Computed values

A C atom (in C2H3O2; bonded to 2 O and C) of reacted acetic acid (split into C2H3O2 (on Y) and H (on O)) on bixbyite-phase Y2O3(111) after hydroxylation, with 3.1 OH/nm² in bridging positions (adsorption density 0.52 nm⁻²) was studied in r2SCAN+rVV10 (remark: other products may be lower), where its shortest C–O bond length equals 1.25 Å, its longest C–O bond length equals 1.27 Å, its carbon–carbon bond length equals 1.51 Å and its perpendicular height above the outermost heavy atom of the adsorbate-free substrate equals 1.0 Å.
A C atom (bonded to 2 O and C) of intact adsorbed acetic acid on bare Pd(111) (coverage 0.95 per nm²) was studied in r2SCAN+rVV10, where its shortest C–O bond length equals 1.23 Å, its longest C–O bond length equals 1.31 Å, its carbon–carbon bond length equals 1.49 Å and its perpendicular height above the outermost heavy atom of the adsorbate-free substrate equals 3.1 Å.